- FePdCl5 (C2/c, #15): r²SCAN+U+rVV10 net magnetization 0.0 μ_B/atom
- Ti4O7 (tetratitanium heptoxide) (P-1, #2): DFT-r2SCAN net magnetization 0.0 μ_B/atom
- EuOBr (europium oxybromide) (P4/nmm, #129): r²SCAN+rVV10 net magnetization 2.0 μ_B/atom
- Yb2O2Se (ytterbium oxyselenide) (P-3m1, #164): DFT-r2SCAN net magnetization 0.4 μ_B/atom
- InVI4 (C2/m): r²SCAN+U+rVV10 net magnetization 0.4 μ_B/atom
- Tl2CoBr2F2 (C2/m, #12): r²SCAN+U+rVV10 net magnetization 0.0 μ_B/atom
- SrFe2OSe2 (Pmmn, #59): DFT-r2SCAN net magnetization 0.0 μ_B/atom
- BaMnB2O5 (P21/c): r²SCAN+U net magnetization 0.0 μ_B/atom